Calculated properties

Formula & Space group & Theory & E − E(R3m) [meV per atom] \\
\hline
2H-SiC & #186 & GGA-PBEsol & 2.19 \\